Computed values

We ran r2SCAN+rVV10 on CsRbSnSiTe4 (P21/c) and found that its formation enthalpy is -0.70 eV/atom.

We ran AMSET without the carriers' screening of phonons (r2SCAN's bands fitted to HSE06's, with spin-orbit coupling) on monoclinic Cu₂MoO₄ (copper molybdenum oxide) (P2/c, monoclinic) (temperature: 900, bands: hse06, carriers: holes, doping: 19) and found that its μp at 900 K from AMSET is 1 cm²/(V s), its μh (AMSET, 900 K, second-best axis) is 1 cm²/(V s), its ratio of POP to total scattering rate for holes in the pristine crystal at T = 900 K is 90 %, its 1/τ_POP (holes, pure crystal, 900 K) is 377.4 per ps, its μh (p = 10¹⁹ cm⁻³, 900 K, AMSET) is 1 cm²/(V s) and its AMSET electrical conductivity at 900 K for a hole concentration of 10¹⁹ cm⁻³ is 2 S/cm.

When triclinic CH₂O₂F₂·HF (P-1, triclinic) (element: C, hole: whole) is calculated with r2SCAN, with a whole hole, the C K-edge energy at the first inflection point (full core hole) is 294.7 eV, the C K-edge first-peak energy with a full core hole is 295.2 eV, the full-core-hole (FCH) C 1s photoabsorption cross section at the lowest-energy peak is 15.563 Mb and the C K-edge XANES main peak position with a full core hole is 295.2 eV.

We ran r2SCAN meta-GGA on monoclinic ordered TiGe₀.₂₅Si₀.₇₅ (P2₁/m, monoclinic) and found that its formation enthalpy is -0.75 eV/atom.

We ran isotropic Eliashberg theory in r2SCAN on tetragonal Ba₉O₈ (barium oxide) (I4/mmm, tetragonal) (spin-orbit: if heavy) and found that its superconducting transition temperature from isotropic Eliashberg theory is 0.0 K.

We ran r2SCAN+rVV10 on monoclinic BS (boron monosulfide) (C2/m, monoclinic) and found that its κL along the highest-κ direction at room temperature (r2SCAN, BTE) is 204.04 W/m-K.

We ran r2SCAN+rVV10 on AlSi8As (Pmn21) and found that its calculated density is 2.63 g/cm3, its formation energy with respect to competing phases is 40 meV/atom and its cohesive energy of the solid is 4.62 eV/atom.

We ran r2SCAN meta-GGA on monoclinic SmS₂ (samarium disulfide) (C2/m, monoclinic) (temperature: 300) and found that its c-axis κ_lat at room temperature from first-principles Boltzmann transport (r²SCAN) is 6.81 W/m-K and its increase in κL from natural abundance to isotopically pure at room temperature in r2SCAN is 2.9 %.

We ran r2SCAN meta-GGA on rhombohedral ordered K₀.₄Na₀.₄Li₀.₂InO₂ (R-3m, rhombohedral) and found that its magnetic moment is 0.00 Bohr magnetons per atom.

When orthorhombic RaTaNbSe₄ (radium tantalum niobium selenide) (Pbcm, orthorhombic) is calculated with HSE06 hybrid DFT, the formation enthalpy is -1.31 eV/atom.

We ran r2SCAN meta-GGA on Ba4AlNbO8 (Cmmm) and found that its atomic volume is 15.3 Å^3/atom.

We ran r2SCAN meta-GGA on a tetragonal MgO₆PtTe(100) slab (P4₂nm, tetragonal) and found that its surface energy is 1.61 J/m².

When monoclinic As₂Ge₂Mo₅ (C2/m, monoclinic) is calculated with GGA-PBEsol, the bulk modulus K is 163 GPa.

When tetragonal Ti₄NbN₄ (titanium niobium nitride) (I4/m, tetragonal) is calculated with GGA-PBEsol, the calculated density is 6.01 g/cm3, the formation energy with respect to competing phases is 27 meV/atom and the Fermi-level density of states is 0.49 per eV per atom.

We ran r2SCAN meta-GGA on cubic Mg₃BeS₄ (magnesium beryllium sulfide) (P-43m, cubic) and found that its formation enthalpy is -1.49 eV/atom.

When ordered inverse spinel magnesium gallium oxide (P4₁22, tetragonal) (temperature: 300) is calculated with r2SCAN meta-GGA, the c-axis κ_lat at room temperature from first-principles Boltzmann transport (r²SCAN) is 29.65 W/m-K. In the lab, MgGa2O4 (spinel, Fd-3m) shows a thermal conductivity of 16.26 W/(m K) (single crystal, 298 K).

We ran r2SCAN+U on tetragonal BaCu₂GeO₄ (I4₁/acd, tetragonal) and found that its modulus of rigidity (G) is 18 GPa and its modulus of elasticity is 49 GPa.

We ran r2SCAN+rVV10 on GaSi3Se (P-3m1) and found that its bulk modulus K is 50 GPa.

We ran r2SCAN meta-GGA on the (01-12) surface of Dy3Er3Pb2B2 (R-3m) and found that its surface energy is 1.17 J/m².

When rhombohedral Ge₅Te₆ (R-3m, rhombohedral) is calculated with r2SCAN+rVV10, the formation enthalpy is -0.04 eV/atom.

We ran r2SCAN meta-GGA on a tetragonal ordered Mg₀.₅Cd₀.₅SiAs₂(110) slab (I-4, tetragonal) and found that its surface energy is 0.69 J/m².

When SrPbLa2Ni2Ru2O12 (P1) is calculated with r2SCAN meta-GGA, the calculated density is 7.41 g/cm3, the formation energy with respect to competing phases is -2 meV/atom and the cohesive energy of the solid is 5.52 eV/atom.

When monoclinic barium bismuth oxide (C2/m, monoclinic) (temperature: 900, bands: hse06, carriers: holes, doping: 19) is calculated with strained cells' levels (r2SCAN, without spin-orbit coupling), the deformation potential E_def of the valence band is 4.3 eV.

When triclinic Ni₃MnO₆ (nickel manganese oxide) (P-1, triclinic) is calculated with r2SCANh, the atomic volume is 9.1 Å^3/atom.

When rhombohedral TlInSe₂ (thallium indium selenide) (R-3m, rhombohedral) is calculated with r2SCAN meta-GGA, the static relative permittivity is 39.7.

We ran r2SCAN+rVV10 on tetragonal Cd₂ZnBeS₄ (cadmium zinc beryllium sulfide) (I-4, tetragonal) and found that its modulus of rigidity (G) is 29 GPa and its modulus of elasticity is 77 GPa.

We ran r2SCAN meta-GGA on rhombohedral BiInTe₂ (bismuth indium telluride) (R3m, rhombohedral) and found that its formation enthalpy is -0.25 eV/atom.

When trigonal F₆HfNORb (P3m1, trigonal) is calculated with r2SCAN+rVV10, the bulk modulus K is 23 GPa.

When cubic intermetallic ScHfCo₄ (F-43m, cubic) is calculated with r2SCAN meta-GGA, the r2SCAN full-QHA average linear CTE at room temperature is 12.2 ppm/°C, the r²SCAN fraction of the positive part of CTE(300 K) compensated by modes with γi < 0 is 0.00 % and the thermal mismatch stress per kelvin on silicon (r2SCAN thermal expansion) is 1.90 MPa/K.

We ran HSE06 hybrid DFT on CaAuO2 (Cmce) and found that its computed Eg^dir is 2.64 eV and its computed band gap including spin-orbit coupling is 2.31 eV.

We ran r2SCAN+rVV10 on orthorhombic intermetallic Cs₃AgAu₃ (Cmcm, orthorhombic) and found that its calculated density is 7.86 g/cm3, its formation energy with respect to competing phases is 44 meV/atom, its cohesive energy of the solid is 2.64 eV/atom and its Fermi-level density of states is 0.23 per eV per atom.

We ran HSE06 hybrid DFT on rhombohedral ordered Ga₀.₅Al₁.₅O₃ (R3, rhombohedral) (temperature: 300) and found that its lattice part of the thermal conductivity parallel to c at room temperature (Boltzmann transport theory, HSE06 hybrid DFT) is 19.32 W/m-K.